First-principles data

Within transition-state theory on rev-vdW-DF2//r2SCAN+rVV10 (no better than guessing on published processes), the initial uptake of bis(ethylcyclopentadienyl)ruthenium after the inhibitor (dimethylamino)trimethylsilane (100 Pa; a layer with a one-molecule gap in each cell wherever it stays) on bare Ru(0001) against ZrO2(-111) (monoclinic, hydroxylated, 4.5 bridging OH per nm²) (precursor partial pressure 10 Pa) (remark: this method missed its lab check on sticking probabilities; first steps on ideal surfaces, not a film's selectivity; this approach missed its lab check on selectivity; uptake on Ru(0001) may be too high) is found to have a log10 of the uptake rate on Ru(0001) over that on ZrO2 (150 °C) of 33.0.